Simulation summary

crystal & system & method & distance between the Al and I atoms that become bonded in the reaction [Å] & MBO of the Al–I bond that forms in the reaction \\
\hline
post-reaction complex for the gas-phase ligand metathesis TaH3I2 + AlH3 → TaH4I + AlH2I & spin-zero state & ωB97X-D3(BJ) & 2.54 & 0.88 \\